First-principles data

LDA on r2SCAN+rVV10 geometries predicts that a freestanding ZrO2 membrane with (001) faces and 6 cation layers, derived from the monoclinic P21/c polymorph (Nd-doped on Zr sites in a 2×1 cell, 2 Nd and 1 O vacancy per 54 Å² cell, bare, dopants in the middle layers) (remark: not checked against measurements; the doped film is only metastable; includes a rearrangement of a face) has a solution energy (taking up hexagonal Nd2O3 and giving off monoclinic ZrO2) of 0.224 eV per Nd and a magnitude of the change on doping in the vacuum-level step of 0.51 eV.